crystal; space group; case; method; band gap in PBEsol [eV]; experimental value
PaSi3; Pm-3m; compare: mixture; DFT-PBEsol; 0.00; -
rock-salt thorium(IV) carbide; -; compare: elements; DFT-PBEsol; 0.00; band gap 0 eV (a metal, no gap)
tricobalt boride; Pnma; compare: mixture; DFT-PBEsol; 0.00; band gap 0 eV (a metal, no gap)
Zr2CuSb3; P-4m2; compare: mixture; DFT-PBEsol; 0.00; -
CaGa3; Pm-3m; compare: mixture; DFT-PBEsol; 0.00; -
Li2PbBi; Fm-3m; compare: mixture; DFT-PBEsol; 0.00; -
SrIn3; I4/mcm; compare: mixture; DFT-PBEsol; 0.00; -
θ-copper dialuminide; -; compare: structure; DFT-PBEsol; 0.00; band gap 0 eV (Al2Cu type, a metal, no gap)
TcAs; Pnma; compare: mixture; DFT-PBEsol; 0.00; -